Task: estimate the r2SCAN+rVV10 result for leonardsenite (MgAlF5·2H2O).
Answer: density 2.58 g/cm³, energy above competing phases -5 meV/atom and cohesive energy 4.53 eV/atom

Task: estimate the r2SCAN+rVV10 result for rhombohedral GdBrCl in R3m, #160.
Answer: largest atomic moment 7.30 μB, magnetisation 1.12 T and lead of parallel spins over the best other order 0.0 meV per magnetic atom

Q: What does r2SCAN+D4 give for monoclinic BiGdLi2I6 in P2_1/m, #11 (remark: the magnetic order is undecided)?
A: The largest atomic moment is 6.99 μB, the magnetisation is 0.00 T and the lead of parallel spins over the best other order is 0.0 meV per magnetic atom.

Task: estimate the PBE result for tetragonal BiSr2 in I4/mmm, #139.
Answer: density 5.32 g/cm³, energy above competing phases 23 meV/atom, cohesive energy 2.69 eV/atom and states at Fermi level 0.34 per eV per atom
In the lab, it shows a density of 5.75 g/cm³ (La2Sb type, X-ray diffraction).

Q: What does r2SCAN give for tetragonal Co4YB4 in P4_2/n, #86?
A: The density is 6.79 g/cm³, the energy above competing phases is -21 meV/atom, the cohesive energy is 5.75 eV/atom and the states at Fermi level is 0.32 per eV per atom.

Q: What does r2SCAN+U give for Li5Ti3O8 in F222?
A: The volume is 8.9 Å³ per atom.

Q: What does r2SCAN give for orthorhombic perovskite NbSrO3?
A: The formation energy is -3.10 eV per atom.

Task: estimate the r2SCAN+rVV10 result for tetragonal CsIF in I4/mmm, #139.
Answer: net magnetic moment 0.00 μB per atom

Task: estimate the r2SCAN result for monoclinic ordered Cs1.5Li0.5CdSn in C2/m, #12.
Answer: density 4.27 g/cm³, energy above competing phases 27 meV/atom and cohesive energy 1.83 eV/atom

Q: What does r2SCAN give for orthorhombic AlIrNb in Cmcm, #63?
A: The net magnetic moment is 0.00 μB per atom.

Q: What does rev-vdW-DF2 give for orthorhombic germanous chloride in Fdd2, #43?
A: The formation energy is -0.92 eV per atom.

Task: estimate the HSEsol result for triclinic Sn2InCsSe6 in P1, #1.
Answer: formation energy -0.69 eV per atom